Computed values

Task: estimate the a collision-limit estimate on ωB97M(2)//PBE0-D3(BJ) result for the gas-phase reaction BH2(NCO) → BH2 + NCO (remark: not checked against measurements).
Answer: upper limit of log10 k∞ (k∞ in s⁻¹) at 200 °C -46.1, upper limit of log10 k∞ (k∞ in s⁻¹) at 300 °C -34.9 and upper limit of log10 k∞ (k∞ in s⁻¹) at 400 °C -27.1

Q: What does ωB97M-V//ωB97X-D3(BJ) give for the gas-phase dissociation SiCpH⁻ (rearranged) → SiH + Cp⁻ (remark: not checked against measurements)?
A: The reaction energy for dissociation at 0 K is 1.76 eV.

Q: What does r2SCAN + defect scattering theory give for off-center Cl on Hf's site in HfSi (space group Pnma) (remark: not checked against measurements; only the initial slope, as a whole at.% may add far less; spin-orbit coupling would change it)?
A: The Tr(Δρ0)/(3c) (c → 0) is 85.0 μΩ cm per at.%, the a-axis residual resistivity per atomic percent in the dilute limit is 86.5 μΩ cm per at.%, the dilute-limit defect resistivity per at.% for current along b is 77.6 μΩ cm per at.% and the c-axis residual resistivity per atomic percent in the dilute limit is 90.8 μΩ cm per at.%.

Q: What does PBE0-D3(BJ)/SMD//B3LYP-D4 give for In-P bond breaking by H3PO4(aq) in InP modeled as an InCl2(H2O)-PH2 cluster (3 added explicit waters, c(etchant) = 1 mol/L, via initial addition of the new group to the metal) (remark: this method missed its lab check; the metal has fewer neighbors than in many solids, so may react far more easily than its film; the metal may hold too few waters; ωB97M-V's barriers on metals are below measured ones)?
A: The Gibbs free energy barrier at 25 °C (largest rise from the reactants or any preceding minimum) is 50.6 kJ/mol and the log10 of the Eyring rate constant per bond (s⁻¹) at 25 °C and 1 M etchant is 3.9.

Task: estimate the B2GP-PLYP-D3(BJ)//ωB97X-D3(BJ) result for the gas-phase dissociation TiCl3(OSiMe3) → TiCl2(OSiMe3) + Cl (remark: not checked against measurements).
Answer: bond strength (BDE, 0 K) 4.16 eV

Q: What does rev-vdW-DF2 give for the reaction Ta((CH3)3CNH)(NH)* → Ta(NH)* + (CH3)3CNH* on N-terminated ε-TaN(10-11) (remark: this method puts whole depositions too far uphill)?
A: The reaction energy at infinite separation of the adsorbed species is -0.01 eV.

Task: estimate the r2SCAN+SOC result for In3Au3Sr (space group Pmmn, orthorhombic) (r2SCAN-relaxed structure, a < b < c).
Answer: G/A (ballistic) across (001) 0.312 ×10¹⁵ S/m², G/A (ballistic) across (100) 0.464 ×10¹⁵ S/m², G/A (ballistic) across (010) 0.372 ×10¹⁵ S/m², G/A (ballistic) across (110) 0.446 ×10¹⁵ S/m², G/A (ballistic) across (101) 0.440 ×10¹⁵ S/m² and G/A (ballistic) across (011) 0.353 ×10¹⁵ S/m²

Task: estimate the r2SCAN meta-GGA result for P_Si at the Σ3 (112)[1-10] STGB in fluorite-structured CoSi2 (on a Si site at a distance of 3.3 Å from the grain boundary plane, 1 solute atom per 1.04 nm² of boundary) (remark: not checked against measurements).
Answer: energy of the segregated solute minus that of the solute on a substitutional site in bulk CoSi2 0.05 eV

Task: estimate the transition-state theory on HSE06-D3(BJ)//r2SCAN+rVV10 result for H2 adsorbed on model SiOCH (amorphous SiO2, methylated, Si-CH3: 2.8/nm², OH: 1.4/nm²) after the step WF6 + O-H* → O-WF5* + HF (1.45 nm² surface unit cell, gas-phase pressure of 10 Pa) (remark: not checked against measurements; one patch of a glass that a learned potential made; the slab may have a lower form).
Answer: log10 θeq of the intact molecule at 250 °C, neglecting reactions -7.0

Task: estimate the PBEsol (partly with r2SCAN force constants) + T-matrix and Boltzmann transport result for a Cl_As center in InAs (charge state +2, free-carrier scattering neglected, defect concentration 1 × 10²⁰ cm⁻³) (remark: the same calculation in r2SCAN missed its lab check on dopants that give free carriers; the defect's scattering is probably a little low; the host's gap nearly or wholly closes in this functional).
Answer: loss of lattice thermal conductivity (LTC) at 300 K 50 % and excess thermal resistivity at 300 K 48 m K/kW

Task: estimate the DFT-LDA result for rutile-structured TiO2 with 2 aluminum substituted for titanium and 1 missing oxygen atom per 16 formula units (lowest-energy configuration found, (001) film under +2% biaxial strain, space group Cm, ideal rutile axes with a ≤ b) (remark: the same calculation in PBEsol on the r2SCAN+rVV10 structure missed its lab check; the rutile cell can't hold a distortion that may lower it).
Answer: aa component of the electronic dielectric tensor 6.09, optical dielectric constant along the b axis 6.09 and c-axis electronic dielectric constant 7.68

Task: estimate the vdW-DF2 result for AlMe2Cl adsorbate on pristine Re(0001) (not dissociated, surface concentration 0.95E14 cm-2) (remark: the same calculation in r2SCAN+rVV10 missed its lab check; at best metastable, as a reacted form is lower in r2SCAN+rVV10).
Answer: E_ads (vs. ½ [AlMe2Cl]2) -0.46 eV

Q: What does r2SCAN+rVV10 give for wurtzite GaN alloyed with Gd at 8.33% of the cation sites ((0001) film, -2% biaxial strain, one Ga44Gd4N48 SQS) (remark: this method missed its lab check)?
A: The high-frequency relative permittivity ε∞ perpendicular to c is 5.53 and the optical dielectric constant along the c-axis is 5.82.

Task: estimate the HSE06-D3(BJ)//r2SCAN+rVV10 result for the etch step (*N)SiF3 + HF(g) + HF(g) → *NH + HF(g) + SiF4(g) (HF breaking the last Si-N back bond, with a second HF as the proton's relay; once the site has reacted with 2 HF) on amorphous Si3N4 surface bearing 4.3 fluorine atoms and 4.3 NH groups per square nanometer (four-coordinate Si site, Si-F = 1.57/1.57/1.58 Å and Si-N = 1.68 Å in the initial state, 1.68 Å bond dissociates, 1.16 nm² periodic cell) (remark: r2SCAN+rVV10 missed its lab check on barriers; a higher saddle may lie on the way; its edge-sharing tetrahedra may be unusually reactive; one patch of a glass that a learned potential made; one site of one small amorphous model; the reference surface relaxed to a lower form; the surface is metastable, as it has a lower form).
Answer: ETS (relative to separated reactants) 0.20 eV and reverse activation energy relative to the adsorbed products 1.16 eV

Q: What does RPBE ΔSCF on r2SCAN+rVV10 geometries give for a surface Ru atom (bonded to H and 9 Ru, and to C of the adsorbate; level with the adsorbate-free surface's top heavy atom; one of 2 alike) beside the adsorbed product of the step ZnEt2 → ZnEt* + Et* on clean Ru(0001) (areal coverage of 0.99 per square nanometer) (remark: its lab check passed, but had no case like this; the product may have lower forms)?
A: The Ru 3d5/2 core-electron binding energy (CEBE) from EF on a scale anchored to one measured line is 279.79 eV and the Ru 3d5/2 relative binding energy (substrate line set to zero) is -0.20 eV.

Q: What does r2SCAN+rVV10 give for substitutional defect Ir_W in an unsupported 2H-WS2 sheet one monolayer thick (remark: such values missed their lab check)?
A: The (2+/1+) charge transition level above the VBM is -0.39 eV, the (2+/1+) charge transition level below the CBM is 2.37 eV, the CTL (+2/+1) w.r.t. vacuum is -6.35 eV, the (1+/0) charge transition level above the VBM is 0.53 eV, the (1+/0) charge transition level below the CBM is 1.45 eV and the CTL (+1/0) w.r.t. vacuum is -5.42 eV.